First-principles data

1. rock-salt HgS (Fm-3m): DFT (PBEsol) average DOS within approximately ±0.2 eV of the Fermi level 0.465 states/eV per atom, mean magnitude of the group velocity on the Fermi surface 5.884 10⁵ m/s, arithmetic mean of the Voigt and Reuss shear moduli 20.35 GPa, Hill-averaged Young's modulus 56.41 GPa, energy relative to the P63mc (form 1) phase 118.1 meV/atom, Poisson's ratio from the Hill-averaged bulk and shear moduli 0.386
2. KLaSTe (R3m): LAK electron effective mass 0.68 m_e
3. HfZrO4 (Pmmn), +0.8% biaxial strain in the (001) plane: HSE06@PBE calculated minimum vertical band gap 6.171 eV
4. CoPd₃Si₈ (Cmmm): DFT (PBE) D_calc 5.438 g/cm^3, average nearest-neighbor distance 2.396 Å, a-axis lattice constant 8.001 Å, cell length b 11.65 Å, cell parameter along the c axis 3.950 Å, ⟨dNN⟩ (Pd site, 8-fold coordination) 2.502 Å
5. ordered GaTe₀.₂₅Se₀.₂₅S₀.₅ (Fmm2): DFT (r2SCAN) atomic volume 24.7 Å³/atom
6. Co3NiSi8 (R-3m): DFT (PBE) average DOS within approximately ±0.4 eV of the Fermi level 0.285 states/eV per atom
7. NiFe (Pm-3m), at 5 GPa: DFT (PBE) (remark: without LO-TO splitting) highest-frequency Γ mode without LO–TO splitting 221 cm⁻¹
8. Si3GeO8 (P4/mmm): DFT (r2SCAN) calculated minimum vertical band gap 1.905 eV
9. CaO₆Zn₅ (R3): DFT (PBEsol) harmonic mean of the directional hole effective masses 0.611 m_e, arithmetic mean of the Voigt and Reuss shear moduli 33.98 GPa, Hill-averaged Young's modulus 93.42 GPa, C11 180.5 GPa, C12 116.3 GPa
10. ordered Cd₀.₅Zn₀.₅Te (R3m), pressure: 1 GPa: bond-order (force field) lowest q = 0 optical phonon frequency ν_opt (minus sign if imaginary) 62.21 cm⁻¹
11. AuLa₂Zn (P4/mmm), (001) plane strained biaxially by +0.8%: DFT (PBE) (remark: doubtful) strain-induced change in total energy 0.803 meV/atom
12. ordered InP₀.₇₅As₀.₂₅ (Cm): DFT (PBEsol) harmonic mean of the directional hole effective masses 0.089 m_e
13. Li2CaGeO4 (I-42m), -0.5% biaxial strain in the (001) plane: DFT (PBE) electron effective mass 0.48 m_e
14. ordered Sr₀.₅Ca₀.₅RuO₃ (P4/mmm), pressure: 8 GPa: DFT (r2SCAN) (remark: doubtful) magnetic moment 0.40 Bohr magnetons per atom
15. AsHgK₂ (P6₃/mmc), (101̄0) plane strained biaxially by +2%: DFT (PBEsol) atomic volume 31.2 Å³/atom
16. Li₃N (P6/mmm), +0.5% [0001] uniaxial strain: GW (G₀W₀@PBEsol) (remark: doubtful: the differences between the cells may be largely numerical noise or rounding) calculated minimum vertical band gap 2.056 eV